Simulation summary

At the PBEsol+DMFT level, Ti3C2 (R-3c) shows a largest lasting magnetic moment of any d shell in the paramagnetic regime of 0.107 μ_B, a largest instantaneous d-shell moment m_inst of 1.555 μ_B and a m*/m_band of 1.130. At the DFT (PBEsol) level, tetragonal BaSrCa4La2Ni2 (I4/mmm, tetragonal) shows a DOS within ~0.4 eV of EF of 0.946 states/eV per atom, an ω_max(Γ) of the simulation cell of 193.5 1/cm and a SrCa2LaNi–BaCa2LaNi mixing energy (P4/mmm endmembers as reference) of -0.761 meV atom⁻¹. According to MS-B86bl, KRbLaBiSe4 (P2/m) has a cell volume per atom of 33.7 Å³/atom. According to r²SCAN+D3(BJ), HfMoS3Te (P3m1) (at 4 GPa) (remark: without LO-TO splitting) has a maximum zone-center phonon frequency (no LO-TO splitting) of 450 1/cm.